Calculated properties

With PBE0-D3(BJ)//ωB97X-D3(BJ), we obtain for the gas-phase protolysis Al(C2H5)2F + HF → Al(C2H5)F2 + C2H6 a reaction enthalpy ΔH_r (298 K) of -187.9 kJ mol⁻¹. Calculations on the band of the antisymmetric C-H stretch of CH3 bonded to Si (4 modes per cell) at the reacting site after the step O-H* + SiMe3(OEt) → O-SiMe2(OEt)* + CH4 on amorphous SiO2 with 4.1 OH per nm² (1.5 nm² cell) with r2SCAN+rVV10 (remark: not checked against measurements; one small patch, and a learned potential made the glass; the product may have lower forms) yield an I_IR per cell (E ⊥ surface) of 3.3 km/mol. With binary-encounter-Bethe (BEB) theory on G0W0 levels//ωB97X-D3(BJ), we obtain for gaseous ScEt3 (name: triethylscandium) (remark: not checked against measurements) a Maxwellian-averaged ionization rate coefficient at an electron temperature of 2 eV of 1.2e-15 m³/s, a Maxwellian-averaged ionization rate coefficient at an electron temperature of 3 eV of 7.6e-15 m³/s, a Maxwellian-averaged ionization rate coefficient at an electron temperature of 5 eV of 4e-14 m³/s and a Maxwellian-averaged ionization rate coefficient at an electron temperature of 10 eV of 1.8e-13 m³/s. Calculations on Os substituting for Zr in monoclinic zirconia (charge 0, spin 1, about C1 symmetry, nucleus: Zr with 7 O at 2.05 to 2.26 Å, 3.19 Å from the atom with the most spin) with HSE06 (remark: hardly checked against measurements for such a metal; the isotropic part is numerically unsure by about 3 MHz; the isotropic part lacks core polarization) yield a ⁹¹Zr hyperfine interaction tensor eigenvalue closest to zero of -9.19 MHz, an intermediate-magnitude principal value of the ⁹¹Zr hyperfine tensor of -9.83 MHz and a ⁹¹Zr hyperfine interaction tensor eigenvalue of greatest magnitude of -11.9 MHz. Calculations on AlN (P63mc) at a doping level of 3.0×10²¹ cm⁻³ (6.25% substitution of Al by C) (periodic array of neutral dopants, at the undoped r2SCAN lattice, site symmetry m) with r2SCAN (remark: not checked against measurements) yield a mean nearest-neighbour distance of carbon of 1.829 angstrom, a length of the shortest bond to carbon of 1.493 angstrom, a largest distance from C to a nearest neighbor of 2.819 angstrom, an off-centre displacement of carbon of 0.35 angstrom, a total magnetization per dopant atom of 1 μ_B and a mean undoped-host bond length at the substitution site of 1.891 angstrom. Calculations on an O atom (bonded to 4 In; 2.70 Å from the defect) at an O vacancy holding one H (charge +1; as H on metal; the missing O was bonded to 3 In; nearest metals In at 2.0 Å, In at 2.3 Å, In at 3.4 Å, In at 3.6 Å and In at 3.8 Å) in In-Zn-O in the amorphous phase (In:Zn at. ratio 2:1) with LAK on r2SCAN geometries (remark: such values missed their lab check; a learned potential made the glass) yield a ¹⁷O quadrupolar coupling constant C_Q of 1.10 MHz. Calculations on the attack of aqueous HF₂⁻ that breaks the Si–Si bond of the Si cluster model SiH₃-SiH₃ (4 additional explicit water molecules, 1 M etchant, associative mechanism) with r2SCAN-D4/SMD//B3LYP-D4 (remark: this method missed its lab check) yield an overall free-energy barrier ΔG‡ (25 °C, largest climb from the reactants or any earlier minimum) of 94.1 kJ mol⁻¹ and a log10 of the Eyring rate constant per bond (s⁻¹) at 25 °C and 1 M etchant of -3.7. Calculations on an O atom (bonded to 2 Ga and 1 Zn; 3.78 Å from the defect) at interstitial H (charge +1; as a hydroxyl; nearest metals Zn at 2.3 Å, Zn at 2.4 Å, Ga at 2.5 Å, Zn at 2.8 Å and Zn at 3.0 Å) in amorphous Ga-Zn oxide (Ga:Zn = 1:2) with HSE06 on r2SCAN geometries (remark: such values missed their lab check; a learned potential made the glass) yield a ¹⁷O quadrupolar coupling constant C_Q of 4.71 MHz. With harmonic transition-state theory on RPBE//rev-vdW-DF2, we obtain for MoOCl₄* → MoOCl₃* + Cl* on Si-terminated Mo₃Si(110) with 7.4 Cl nm⁻² preadsorbed (A = 1.35 nm²) (remark: the layer rearranges into a higher form than its reference, and a lower one may exist; any barrier to entering the layer is left out; only an estimate, as no saddle converged; may be too fast, as any rise to the separated fragments isn't counted) a decadic logarithm of the reactive sticking coefficient at 300 °C in the absence of blocking by the layer of -35.4. With RPBE, we obtain for ZrN (zirconium nitride) (space group No. 225) (sheared along [11̄0] on the (110) plane with hydrostatic pressure held at 4 GPa, remaining stresses relaxed, stress and strain referenced to the hydrostatically compressed crystal) (remark: past the first instability in r2SCAN) a τ_true at shear strain γ = 14% of 24.0 GPa, a τ_true at shear strain γ = 17.5% of 25.0 GPa, a τ_true at shear strain γ = 21% of 24.9 GPa and a τ_true at shear strain γ = 24.5% of 23.8 GPa. Calculations on interstitial F at the Σ5 (310)[001] symmetric tilt grain boundary in θ-CuAl2 (2.2 solute atoms per nm²) with r2SCAN + Landauer transport (remark: this method missed its lab check on pure metals' clean boundaries; may include another fault beside the boundary; may not be converged) yield an impurity-induced excess boundary resistance (resistance × area) of 0.235 fΩ m², a Sharvin-corrected specific resistance of 0.737 fΩ m², an electron reflection coefficient R (mean) of 40.5 % and an area-normalized Landauer conductance of 0.5497 ×10¹⁵ S/m². Calculations on the gas-phase dissociative ionization e⁻ + TePhCl → TePh + Cl⁺ + 2 e⁻ with ωB97M-V//ωB97X-D3(BJ) (remark: not checked against measurements) yield a thermochemical threshold at 0 K of 15.54 eV. With rev-vdW-DF2, we obtain for atomic H on RuSi(110) (CsCl structure, Ru/Si termination) precovered with 10.3 F nm⁻² (A = 0.97 nm²) (remark: the surface itself rearranges; the layer rearranges into a lower form than its reference; an adsorbed state may be short-lived; the layer has a lower arrangement that the search missed; the search may have missed a lower arrangement of the layer; may include a further rebuilding of the surface; the layer is metastable) a q_ads (Bader) of -0.27 e, a Δφ on adsorption of 0.00 eV and a highest adsorbate normal-mode frequency (harmonic approximation) of 1818 cm^-1. Calculations on a Si atom (bonded to 4 O, and to N of the surface) of intact adsorbed Si(OEt)4 on bare cubic TaN(100), distorted (coverage 0.65 per nm²) with r2SCAN ΔSCF on r2SCAN+rVV10 geometries (remark: not checked against measurements; the thin slab distorts; the surface is metastable, as it has a lower form; the slab is probably too thin, so it may be 0.4 eV off; the hole is probably overscreened in this small cell) yield a core-level Si 2p3/2 binding-energy shift (relative to Si bonded to 4 O in gaseous Si(OEt)4, after adding the adsorbate-free surface's work function) of -1.02 eV and a final-state (screening) part of the Si 2p3/2 shift (relative to Si bonded to 4 O in gaseous Si(OEt)4, after adding the adsorbate-free surface's work function) of -2.54 eV. Calculations on an unsupported 1.34-nm-thick nanosheet with (001) faces, made of Cu₃Al (space group No. 59) (12-layer slab, symmetric Al/Cu termination with the cut plane 0.77 Å above the nearest Cu layer beneath it, a shorter than b) with r2SCAN (remark: not checked against measurements) yield an energy per atom relative to the bulk crystal at 0 K of 0.161 eV atom⁻¹ and an excess energy normalized by the nominal surface area at 0 K of 1.44 J/m2. With DD-PBE0 on r2SCAN geometries, we obtain for W_i in amorphous Si₄O₅N₂ (Fermi level in the centre of the gap) (remark: not checked against measurements; a learned potential made the glass; no lower charge was tried) a most stable charge state of 0.00 e. Calculations on Si on Ga's site with added H near the interface of Al2SiO5 on GaN(0001) (3.5 Å from the Al₂SiO₅/Ga-face GaN(0001) interface (interface 1), on the GaN side) with HSE06 (remark: one site in one model; shallow levels aren't counted; the passivant doesn't stay bonded at the defect) yield a stable charge state at the VBM of GaN of 2 e and a charge state with the lowest formation energy for E_F at the CBM of GaN of 0.00 e. Calculations on initially bare AlN(10-10), after adsorbing 8.6 Cl per nm² (0.93 nm² cell) with rev-vdW-DF2//r2SCAN+rVV10 (remark: a rebuilt layer, which a real surface needn't reach) yield a shift of the vacuum level from the unmodified surface, relative to the potential deep in the slab of 1.64 eV. Calculations on the gas-phase proton-transfer reaction Hf(OH)I₃ + H₂O → Hf(OH)₂I₂ + HI with transition-state theory with Eckart tunneling on PBE0-D3(BJ)//ωB97X-D3(BJ) (remark: the same calculation in ωB97M-V missed its lab check on rates) yield a log10 of the bimolecular rate constant in cm³/(molecule·s) at 100 °C (high-pressure limit) of -16.3, a log10 of the bimolecular rate constant in cm³/(molecule·s) at 200 °C (high-pressure limit) of -15.5, a log10 of the bimolecular rate constant in cm³/(molecule·s) at 300 °C (high-pressure limit) of -15.0 and a log10 of the bimolecular rate constant in cm³/(molecule·s) at 400 °C (high-pressure limit) of -14.6. With HSE06 on r2SCAN geometries, we obtain for the P vacancy at the P core of the perfect 60° dislocation in InP (space group F-43m) (Burgers vector 1/2⟨110⟩, line along ⟨110⟩, glide plane (111), core structure: glide set, with a 5/7 ring and a single period, one defect per 16.7 Å of line) (remark: not checked against measurements; includes the potential of a charged line, which depends on the cell) an ε(+1/-1) − E_VBM,bulk at the core of 1.09 eV. With r2SCAN, we obtain for a Zn atom (bonded to 4 O; 2.31 Å from the defect) at interstitial H (charge +1; as a hydroxyl; nearest metals Zn at 2.3 Å, Zn at 2.3 Å, Ga at 2.4 Å, Zn at 2.5 Å and Ga at 3.0 Å) in Ga-Zn-O in the amorphous phase (Ga:Zn at. ratio 1:1) (remark: not checked against measurements; a learned potential made the glass; without the cell's charged background, about 0.2 eV higher per unit of positive charge; with the core hole its sign may differ) a Zn 1s BE shift (initial state only) vs. mean Zn BE of the defect-free film of 0.44 eV and an initial-state ΔBE(Zn 1s) vs. the same atom without the defect of 0.46 eV. Calculations on the complex formed by N substituting for O and Na substituting for Zn in ZnO (zinc oxide) (charge -1, spin 1/2, about C3v symmetry, nucleus: Na with 3 O at 2.16 to 2.17 Å and 1 N at 2.30 Å, part of the defect, 2.3 Å from the atom with the most spin) with DD-PBE0 on HSE06 geometries (remark: the isotropic part lacks core polarization) yield a ²³Na isotropic hyperfine coupling constant of 38.3 MHz and a ²³Na axial hyperfine parameter b (with A∥ = a + 2b) of 9.04 MHz. With PBEsol, we obtain for interstitial Mg in zinc-blende AlAs (space group F-43m) (in the lowest form on its migration path) (remark: not checked against measurements) a defect relaxation volume in charge state +2 at E_F = E_VBM of 16.7 Å³ and a defect relaxation volume in charge state +2 at E_F = E_CBM of 9.2 Å³. With r2SCAN+rVV10 on rescaled PBEsol geometries, we obtain for decohesion at a (0001) layer of interstitial fluorine atoms in Co (cobalt) (space group No. 194) (4.78 F atoms/nm² (1 per 4 primitive surface cells), charge-neutral supercell, cleaved between atomic layers 1.98 Å apart) (remark: not checked against measurements) a W_sep(with F) − W_sep(pure) per F atom for rigid cleavage of -3.85 eV, a σ_max of the rigid traction–separation curve (estimated at the PBEsol peak position) of 13.0 GPa and a relative change in maximum cleavage stress compared with the pristine crystal, estimated at the PBEsol peak-stress separation of -64.7 %. With PBEsol, we obtain for the band of the S-H stretch of hydrogen-bonded SH2 bonded to Zn (the higher in wavenumber of 2 such; one mode per cell) at the reacting site before the step S-H* + MoO2Cl2 → S-MoO2Cl* + HCl on H₂S/zb-ZnS(110) (one molecule per top-layer Zn, 1/3 dissociated into SH and H) (simulation cell of 1.2 nm²) (remark: not checked against measurements) an I_IR per cell (E ⊥ surface) of 40 km/mol. With r2SCAN, we obtain for N-doped ZnTe (F-43m, 6.25% of Te sites substituted, 1.1×10²¹ cm⁻³) (neutral dopants in a periodic supercell, undoped r2SCAN+rVV10 lattice parameters) (remark: the same calculation in HSE06 missed its lab check) a spin-orbit-induced change in the Drude effective mass of the dopant-free host with the same number of holes in rigid bands of 21 %. Calculations on the decomposition of surface-bound HCOOH to surface-bound COOH and H on Ir(111) with 7.8 coadsorbed CO per nm² (A = 1.03 nm²) with harmonic transition-state theory on r2SCAN+rVV10//rev-vdW-DF2 (remark: the same calculation in rev-vdW-DF2 missed its lab check on clean surfaces' barriers; the layer rearranges into a higher form than its reference, and a lower one may exist; the saddle is mainly another motion than the bond's breaking) yield a base-10 logarithm of the forward reaction rate constant in s⁻¹ at 200 °C of 4.9, a base-10 logarithm of the forward reaction rate constant in s⁻¹ at 300 °C of 6.2, a base-10 logarithm of the forward reaction rate constant in s⁻¹ at 400 °C of 7.1 and a log10 k_b (s⁻¹ per site, unit coverages) at 300 °C of 2.3. Calculations on Nb_Si at an a-type edge threading dislocation in SiC (silicon carbide) (space group No. 186) (4H form, slip vector 1/3⟨11-20⟩ on (11̄00), line sense along [0001], best core structure found by energy, defect repeat distance along the line 10.1 Å) with r2SCAN (remark: not checked against measurements) yield an ε(+1/0) − E_VBM,bulk at the core of 0.83 eV, a Fermi level above the bulk VBM at which the defect in the bulk changes between charge states +1 and 0 of 1.78 eV and a Fermi level above the bulk VBM at which the defect in the bulk changes between charge states 0 and -1 of 2.41 eV. With HSE06, we obtain for a Cd-site vacancy in CdTe (cadmium telluride) (spin-polarized, total moment 1 μB at charge state -1 and 0 μB at charge state -2) (remark: one charge is never the lowest (negative U); such barriers missed their lab check, and real ones can be far lower) a classical electron trapping barrier from configuration-coordinate potential energy curves, defect charge -1 before capture of 0.38 eV. With r2SCAN on r2SCAN+rVV10 geometries, we obtain for an N atom (bonded to 2 C and Sn; one of 2 alike) of intact adsorbed Sn(NMe2)4 on bare Ge(100), with buckled dimers (p(2×2)) (coverage 0.78 per nm²) (remark: at best metastable, as a reacted form is lower; less sure, as electrons probably drifted into a level that the hole pulls down) a final-state partial charge on N from Bader analysis, including the charge of the core hole of -1.20 e and a screening electrons gained by the adsorbate with the core hole (Bader count, which overstates charge transfer) of 0.43. Calculations on the reaction SiBr* + H* → HBr* + Si* on Si/Ti-terminated C54-TiSi2(131) (axes a < b < c) with rev-vdW-DF2 (remark: not checked against measurements) yield a ΔE_rxn (species adsorbed separately) of 0.27 eV. Calculations on a C atom (in C12H10Co2O6; bonded to H, C and 2 Co) of reacted dicobalt hexacarbonyl tert-butylacetylene (rearranged) on Mo(110)-(2×1) with 0.5 ML of O in threefold hollow sites (surface coverage 0.55 nm⁻²) with r2SCAN ΔSCF on r2SCAN+rVV10 geometries (remark: its lab check passed, but had no case like this; other products may be lower) yield a binding energy of the C 1s photoemission line (zero at the Fermi level, calibrated using one measured line) of 283.99 eV.